Simulation summary

Formula  Symmetry  Functional  Result
Co5Cr  Amm2  DFT (r2SCAN)  ρ × λ (worst axis) 14.5 ×10⁻¹⁶ Ω m²; transport spin polarization P_t -6 %
Pb3Te2At2  C2/m  r2SCAN+rVV10  formation energy per atom -0.50 eV per atom
Au3Hf2  I4/mmm  DFT (r2SCAN)  bare conduction-electron plasma energy E_p 3.35 eV; smallest eigenvalue of the unscreened plasma frequency tensor 2.14 eV; lowest bulk plasmon energy 11.68 eV; α_s (opaque sample) 49 %; light transmittance τ_v of a 10 nm layer 29 %; hyperbolic spectral bandwidth Δ(ħω) 0.00 eV
C8H20Br2CoO6  P-1  r2SCAN+rVV10 shifted to the HSE06 gap  n_∞ 1.57; ε_∞ 2.46; index of refraction at 589 nm 1.58; static electronic birefringence 0.041; birefringence Δn at 589 nm 0.044; constringence 70
Ni6AsTe2  I4mm  DFT (r2SCAN)  lightness in the CIE L*a*b* color space 76; a* 2; CIELAB b* 10; chroma C* 10
TiTaMoRh  F-43m  DFT (r2SCAN)  shear modulus 104 GPa; Young's modulus 272 GPa; lateral contraction ratio ν 0.30; density 11.4 g cm⁻³; bulk modulus 228 GPa; universal elastic anisotropy index 0.44
melilite-type CoSr2Ge2O7  -  r2SCAN+U shifted to the HSE06 gap  ordinary refractive index at 589 nm 1.76; c-axis refractive index at 589 nm 1.79
Al3IrHf2  P6_3/mmc  DFT (r2SCAN)  mean atoms-in-molecules (AIM) basin volume for Hf 15.8 Å^3; mean atoms-in-molecules (AIM) basin volume for Ir 33.6 Å^3; mean atoms-in-molecules (AIM) basin volume for Al 11.5 Å^3